Within PET-OMat-S+D3(BJ) (machine-learned potential), zinc silicon nitride (R3m) is found to have a lowest optical phonon at the zone centre (negative if imaginary) of 173.6 cm⁻¹. Within GGA-PBEsol, the beryllium mercury sulfide BeHg₃S₄ (I4̄2m) is found to have a lowest optical phonon at the zone centre (negative if imaginary) of 30.12 cm⁻¹. Within rVV10, ottemannite Sn2S3 (Pnma) (-1.5% biaxial strain in the (001) plane, other dimensions held) is found to have a lowest optical phonon at the zone centre (negative if imaginary) of 33.67 cm⁻¹. Within r²SCAN, MgZnCdSnSe₄ (I4̄) is found to have a lowest optical phonon at the zone centre (negative if imaginary) of 42.61 cm⁻¹.